Computed values

alpha-PdTi by r²SCAN => volume dependence of the magnetic moment, ∂ln m/∂ln V 0.88, bulk modulus (K) 162 GPa
Mn6O11F in Amm2, orthorhombic by r²SCAN+U => volume dependence of the magnetic moment, ∂ln m/∂ln V 0.53, bulk modulus (K) 223 GPa
Co5Pt4 in I4/mmm by r²SCAN => volume dependence of the magnetic moment, ∂ln m/∂ln V 0.34, bulk modulus (K) 229 GPa
Fe2MoB4 in Immm, orthorhombic by r²SCAN => volume dependence of the magnetic moment, ∂ln m/∂ln V 2.36, bulk modulus (K) 260 GPa
Ni8Si in I4/mmm, tetragonal by r²SCAN => volume dependence of the magnetic moment, ∂ln m/∂ln V 2.70, bulk modulus (K) 218 GPa
La9In3N2 in P-3m1 by r²SCAN => volume dependence of the magnetic moment, ∂ln m/∂ln V 3.50, bulk modulus (K) 49.1 GPa
ordered TiSb0.25As0.5P0.25 in P-3m1, trigonal by r²SCAN => volume dependence of the magnetic moment, ∂ln m/∂ln V 8.68, bulk modulus (K) 111 GPa
RuCo2MgC in P4/mmm, tetragonal by r²SCAN => volume dependence of the magnetic moment, ∂ln m/∂ln V 1.75, bulk modulus (K) 186 GPa
MnFeCo2 in P4/mmm by r²SCAN => volume dependence of the magnetic moment, ∂ln m/∂ln V 0.37, bulk modulus (K) 203 GPa
Mn2AsO6 in P321, trigonal by r²SCAN+U => volume dependence of the magnetic moment, ∂ln m/∂ln V 0.41, bulk modulus (K) 195 GPa
Ag2La3 in I4/mmm, tetragonal by r²SCAN => volume dependence of the magnetic moment, ∂ln m/∂ln V 1.56, bulk modulus (K) 40.5 GPa
Al4Pt2V in R-3m, rhombohedral by r²SCAN => volume dependence of the magnetic moment, ∂ln m/∂ln V 0.51, bulk modulus (K) 159 GPa